Simulation summary

Compound	Theory	Remark	Result
tetragonal MgF2(100) on a rhombohedral ZnCO3(10-14) substrate	r²SCAN+rVV10 with HSE06 band edges	-	valence offset (film less substrate) -2.97 eV; conduction offset (film less substrate) 0.818 eV
cubic IrP3(100) contacted by cubic VN(100)	r²SCAN+rVV10 with HSE06 band edges	this method failed a lab check: a barrier's change between two metals on one substrate	electron barrier 1.16 eV; hole barrier -0.461 eV
amorphous SiO2/HfO2 with an oxide layer of 50% Po and 50% Y	r²SCAN	a learned potential made the glass	added thickness 2.87 Å; energy per cation from its crystalline oxide -0.121 eV
trigonal NiTe2(0001)/rhombohedral Ti2O3(0001) stack	r²SCAN+rVV10	-	shortest distance across 2.64 Å